Computed values

| Crystal | Space group | System | Functional | Computed width of the largest electronic gap close to EF [eV] | Computed gap between the highest occupied and lowest unoccupied levels [eV] | observed |
|---|---|---|---|---|---|---|
| tetragonal strontium hafnate | I4/mcm, no. 140 | C_O center (6-fold site), 1-in-18 replacement | r2SCAN+rVV10 | 1.325 | 0.869 | undoped SrHfO3 (cubic perovskite, Pm-3m): band gap = 6.1 eV |
| ScKSe2 | R-3m, no. 166 | Se_i⁰ center, 28 atoms per supercell | hybrid DFT (HSE06) | 2.533 | 2.533 | - |
| ferroelectric LiTaO3 | R3c | Ag substituting for Ta, 1 in 14 | hybrid DFT (HSE06) | 2.937 | 2.479 | undoped LiTaO3 (R3c): band gap = 4.7 eV |
| Ca3BPO3 | P63/mmc, no. 194 | - | AM05 | 2.529 | 2.529 | - |